## ZrTeS2 (space group P21/m)
r²SCAN+rVV10 shifted to the HSE06 gap results
long-wavelength limit of the optical refractive index n∞: 3.63
high-frequency relative permittivity: 13.2
real part of the complex refractive index at 589 nm: 4.85
Δn(λ → ∞): 1.626
birefringence at a wavelength of 589 nm: 4.215
lowest photon energy with direct absorption coefficient α_dir ≥ 1 μm⁻¹: 1.06 eV